[ωB97M-V/SMD//B3LYP-D4 with no outer waters] aqueous species Zr(HPO4)(OH)3(H2O)2⁻, distorted octahedral, singlet, ligand bound by 1 phosphoryl O, protonated at phosphoryl O; ligand, in any protonation state: phosphate: Wiberg bond order from Zr to the ligand's phosphoryl O = 0.57, lowest Zr–hydroxide bond order (Wiberg) = 0.81, largest Zr–hydroxide Wiberg bond order = 0.85, WBI_min(Zr–OH2) = 0.28, maximum Zr–OH₂ Wiberg bond index = 0.29